Simulation summary

Compound, Symmetry, System, Method, Remark, Result
ZrPt2Se4Te2, "P3m1, no. 156", -, r2SCAN+rVV10+SOC, -, cell volume per atom 24 A^3/atom
ordered Ta0.5Nb0.5S, "P-31m, no. 162", -, optPBE-vdW, -, ΔH_f -0.9 eV/atom
In6AlAs6Sb, "R3m, no. 160", -, HISS+SOC, doubtful: so small a gap may close between the k-points, calculated electronic band gap 0.0 eV
Hg4S2SeTe, Cm, -, HISS, -, calculated electronic band gap 0.3 eV
ordered Cs0.5Rb1.5FeO2, "Amm2, no. 38", -, HSE06 hybrid DFT, -, ΔH_f -1.2 eV/atom
K2PBr5, I4mm, -, DFT (PBEsol), -, hole eff. mass (directional harmonic avg.) 2.185 m_0; shear modulus (VRH average) 7.08 GPa; Hill-averaged Young's modulus 17.93 GPa; single-crystal elastic constant C11 21.99 GPa; single-crystal elastic constant C12 7.15 GPa
ScGeSe3, "Cmc21, no. 36", under biaxial strain of -0.5% in the (010) plane, OFR2, -, N(E) within ~0.2 eV of E_F 0.255 states/eV per atom
SrLu2S4, "Fd-3m, no. 227", -, DFT (PBEsol), -, ΔH_f -2.0 eV/atom
Ba2YS3, "P-3m1, no. 164", -, DFT (PBEsol), -, "lowest optical phonon frequency at Γ (imaginary shown as negative) 78.20 cm⁻¹; basal-plane resistivity due to electron-phonon scattering at 300 K 24.75 μΩ·cm; ρ_c (phonon-limited, 300 K) 80.41 μΩ·cm; λ_e-ph 0.235; electron mean free path λ (300 K) 9.802 nm"
GaAl2BN4, "I-4, no. 82", P = 6 GPa, HSE06 hybrid DFT, -, calculated lowest direct bandgap 4.381 eV
C3ClN, "P21/m, no. 11", -, HSE06+D3, -, cell volume per atom 19 A^3/atom
AgCuGa2O4, "P-6m2, no. 187", -, HSE06 hybrid DFT, without LO-TO splitting, highest phonon wavenumber at q = 0 (without LO–TO splitting) 744 cm⁻¹